Calculated properties

At the SCAN+rVV10 level, Ge2STe3 (Cm) shows an E_f of 0.0 eV per atom.
According to N12, In₂Ga₂AsBi₃ (Pmm2) has an E_f of 0.1 eV per atom.
According to DFT-r2SCAN, W4Ru (I4/mmm) has an E_f of 0.2 eV per atom.
According to DFT-r2SCAN, LiSr₂AsO (P4/mmm) has an E_f of -1.9 eV per atom.
At the DFT-PBEsol level, Hf₃TiCN₃ (Pm3̄m) shows an E_f of -1.7 eV per atom.
At the DFT (LDA) level, Y2LuAlO6 (R-3) (remark: doubtful: it includes the strain energy of another functional's geometry) shows an E_f of -3.8 eV per atom.
According to DFT-r2SCAN, ordered Nb₀.₅Ta₀.₅Mo₂ (Cmm2) has an E_f of -0.1 eV per atom.
According to SCAN, ordered Ga₀.₂Al₀.₈As (I4̄m2) (remark: doubtful: it includes the strain energy of another functional's geometry) has an E_f of -0.6 eV per atom.
At the LAK level, Ba₂H₃I (P3̄m1) shows an E_f of -1.1 eV per atom.
According to DFT-HSE06, TaNb₅N₆ (P6̄) has an E_f of -1.3 eV per atom.
According to r²SCAN+SOC, CaSnTe₂ (P4/mmm) (remark: doubtful: it includes the strain energy of another functional's geometry) has an E_f of -1.1 eV per atom.
At the DFT-PBEsol level, half-Heusler TiIrAs shows an E_f of -0.8 eV per atom.
At the DFT (LDA) level, LaY₂In (Pmm2) shows an E_f of -0.3 eV per atom.
According to DFT-r2SCAN, HfTaPd₁₀ (C2/m) has an E_f of -0.5 eV per atom.
According to RPA@r²SCAN, TiSi₂C₃ (P3m1) has an E_f of -0.2 eV per atom.
According to rev-vdW-DF2, MnFe₇N₂ (I4/mmm) (remark: not the ground state; doubtful: it includes the strain energy of another functional's geometry) has an E_f of -0.1 eV per atom.
At the DFT-PBEsol level, Ti₂RhCuAl₂ (P6̄m2) shows an E_f of -0.5 eV per atom.
According to DFT-PBEsol, MgIn₂PbCl₆ (R3) has an E_f of -1.2 eV per atom.
According to DFT-r2SCAN, Ca₂GeSe₃ (P3̄m1) has an E_f of -1.5 eV per atom.
At the LAK level, Pb4SnS3Se2 (Imm2) (remark: doubtful: it includes the strain energy of another functional's geometry) shows an E_f of -0.6 eV per atom.
At the PBEsol+D3(BJ) level, PbZn₄Se₅ (Imm2) (remark: doubtful: it includes the strain energy of another functional's geometry) shows an E_f of -0.5 eV per atom.
At the DFT-r2SCAN level, Mg₂SrWO₆ (C2/m) shows an E_f of -2.7 eV per atom.
At the PET-MAD-S 1.6+D3(BJ) (machine-learned potential) level, LuHAt₂ (P6₃/mmc) shows an E_f of -1.1 eV per atom.
At the BLYP level, MgZrPbO₅ (P1̄) (remark: doubtful: it includes the strain energy of another functional's geometry) shows an E_f of -2.3 eV per atom.